DFT results

Q: What does DFT (r2SCAN) give for the bcc Mo(110) / C11b Re2Al(103) junction (bottom layer first, 6 lower to 2 upper surface cells, strain at most 2.8%, close-packed rows parallel) (remark: an idealized interface)?
A: The Bader charge transfer per unit area, bottom Mo (positive when this Mo donates electrons) is 0.9 e/nm² and the net Bader charge per area σ_Bader of the upper Re2Al is -0.9 e/nm².

Task: estimate the LC-ωPBE-D3(BJ)/SMD//B3LYP-D4 result for the aqueous cleavage of the Si-P bond of SiH2(OH)-PH2 (a cluster model of phosphorus-doped silicon) by F⁻ (3 further explicit waters, etchant at 1 mol/L, associative path) (remark: this method missed its lab check; the change with temperature is unreliable).
Answer: log10(k_Eyring/s⁻¹) per bond at 80 °C with 1 mol/L etchant 3.0